polar orthorhombic (Pca21) ZrO$_{2}$ with Ga on 3.12% of the cation sites and Nb on 3.12% of the cation sites, stress-free, one quasi-random Zr30GaNbO64 cell, lowest unconstrained path found for polarization reversal in 32 formula units by GGA-PBEsol (remark: not checked against measurements) => polarization reversal barrier 22.0 meV per formula unit